DFT results

Within DFT (LDA), BrH4InNa2O4 (space group P4/nmm) (on the lattice of Na2H4InO4Cl) (remark: doubtful) is found to have a hole mass (harmonic mean over directions) of 1.305 m_e.
Within rVV10, Br4C6S4 (space group P21/c) is found to have a hole mass (harmonic mean over directions) of 1.185 m_e.
NaO8P3 (space group C2/m) was studied in DFT (r2SCAN), where its hole mass (harmonic mean over directions) equals 1.614 m_e and its median energy of the optical transitions equals 13.90 eV.
Within DFT-PBEsol, Cs2Na2HfS4 (space group C222) is found to have a hole mass (harmonic mean over directions) of 1.701 m_e.
CdBe4S3Te2 (space group Imm2) was studied in SCAN, where its hole mass (harmonic mean over directions) equals 0.449 m_e.
C2N4O4S3 (space group C2/c) (at 3 GPa) was studied in r²SCAN+rVV10, where its hole mass (harmonic mean over directions) equals 2.127 m_e.
Ag3K2LiO8V2 (space group P-4) was studied in DFT-PBEsol, where its hole mass (harmonic mean over directions) equals 1.586 m_e.
Li2S6SiTl2 (space group Cc) was studied in DFT (LDA), where its hole mass (harmonic mean over directions) equals 1.049 m_e.